Calculated properties

Compound  Functional  ΔE vs. initial structure [eV]
Si: silicon with 1 Li and 1 H added, and 1 Si removed, in charge state −2, structure e9540c  Ours   (PBEsol)  -0.72